Calculated properties

formula; space group; system; functional; remark; ballistic conductance per unit cross-sectional area [×10¹⁵ S/m²]; bulk-normalized ballistic conductance per area; σ/σ_bulk in the constant relaxation time approximation with τ = τ_bulk; G↑/(G↑ + G↓) in the ballistic limit (↑ = majority spin) [%]
Rh; Fm-3m; freestanding [100]-oriented nanowire, 0.98 nm in diameter,, temperature 300 K, axial current flow, 21 atoms in the 1D unit cell; r²SCAN; "not checked against measurements; magnetic here, unlike the bulk, perhaps spuriously; functionals differ widely on its moments; another spin state competes"; 1.24; 0.520; 0.279; 53